Simulation summary

Compound & System & Functional & Remark & Result \\
\hline
TiN(111) surface with 1 ML of F at the lattice positions of the next N layer & reaction F* + SiMe3(NMe2) → NMe2* + SiMe3F (SiMe3(NMe2) = (dimethylamino)trimethylsilane), 0.93 nm² supercell & rev-vdW-DF2//r2SCAN+rVV10 & not checked against measurements & energy of the separated products relative to the separated reactants 0.79 eV \\
Al(Me-amd)(CH$_{3}$)(a) → Al(CH$_{3}$)(a) + Me-amd(a) over Al$_{3}$Sc(111) with Al/Sc termination & Me-amd: N,N'-dimethylacetamidinate & RPBE//rev-vdW-DF2 & this method puts whole depositions too far uphill & Δ$_{r}$E for separately adsorbed species 0.41 eV \\
reaction Rh(cyclo[CCH2CH2CHCHCH2CH2CH])(Cp)* → Rh(Cp)* + cyclo[CCH2CH2CHCHCH2CH2CH]* on Rh(211) & - & optB88-vdW//rev-vdW-DF2 & this method puts whole depositions too far uphill & Δ$_{r}$E for separately adsorbed species -0.15 eV \\
reaction cyclo[CCCHCHCH]* → CHCHCHCC* on Al-terminated RuAl(100) precovered with 5.6 Cl per nm² & surface cell area 1.07 nm² & optB88-vdW//rev-vdW-DF2 & not checked against measurements; the layer rearranges into a higher form than its reference, and a lower one may exist; the surface itself rearranges; the search may have missed a lower arrangement of the layer & Δ$_{r}$E for separately adsorbed species 0.90 eV \\
reaction TaCp(CO)4* → TaCp(CO)3* + CO* on Si-terminated TaSi2(10-12) & - & rev-vdW-DF2 & this method puts whole depositions too far uphill; the surface itself rearranges & Δ$_{r}$E for separately adsorbed species -1.70 eV \\
amorphous HfO$_{2}$ with 6.7 OH/nm² & reaction O-H* + Hf(MeCp)2Me(OMe) → O-Hf(MeCp)2Me* + MeOH (Hf(MeCp)2Me(OMe) = methoxo(methyl)bis(methylcyclopentadienyl)hafnium), 1.19 nm² supercell & HSE06-D3(BJ)//r2SCAN+rVV10 & not checked against measurements; one patch of a glass that a learned potential made & final-state energy with products adsorbed, relative to reactants at infinite separation -0.99 eV; energy of the separated products relative to the separated reactants -0.33 eV; annealed-surface reaction energy, separated reactants to separated products -0.93 eV; E$_{des}$ of the gaseous product 0.67 eV \\
reaction Al(C$_{2}$H$_{5}$)$_{2}$* + TiCl$_{4}$* → Al(C$_{2}$H$_{5}$)$_{2}$Cl* + TiCl$_{3}$* on the Al-terminated Al$_{3}$Ti(110) surface & - & RPBE//rev-vdW-DF2 & this method puts whole depositions too far uphill & Δ$_{r}$E for separately adsorbed species 0.32 eV \\
decomposition of adsorbed Al(CH$_{3}$)Br$_{2}$ to adsorbed AlBr$_{2}$ and adsorbed CH$_{3}$ on the Mo(111) surface & - & optB88-vdW//rev-vdW-DF2 & this method puts whole depositions too far uphill & Δ$_{r}$E for separately adsorbed species 0.09 eV \\
Si(001)-(2×1):H surface, apart from the reacting sites & reaction B2H6(g) → BH3* + BH3(g) (dissociative adsorption; one BH3 stays on the Si atom) at the two atoms of one dimer (bare Si and bare Sb), 2.36 nm² surface cell & HSE06-D3(BJ)//r2SCAN+rVV10 & not checked against measurements; other bonds change too; the surface rearranged as it relaxed & overall reaction energy, from separated reactants to separated products 1.25 eV \\
CH$_{3}$C(C)C(CH)CH$_{3}$* + O* -> CH$_{3}$C(C)C(C)CH$_{3}$* + OH* on Ru (10$\bar{1}$1) & - & r2SCAN+rVV10//rev-vdW-DF2 & not checked against measurements & Δ$_{r}$E for separately adsorbed species -0.01 eV \\
bare copper(111) & reaction C2H3O2* + NH3 → AcOH + NH2* at a full inhibitor layer of acetic acid (bound by AcOH → C2H3O2* + ½ H2; 6.7 per nm²), 1.48 nm² supercell & r2SCAN+rVV10 & this method missed its lab check on layers' densities and losses & annealed-surface reaction energy, separated reactants to separated products 0.74 eV \\
cleavage of hydrogen from surface-bound CH$_{3}$CHCH, with CH$_{3}$CCH and H both staying adsorbed, on tetragonal MoSi$_{2}$(112) terminated by silicon & - & r2SCAN+rVV10//rev-vdW-DF2 & not checked against measurements & Δ$_{r}$E for separately adsorbed species -0.06 eV \\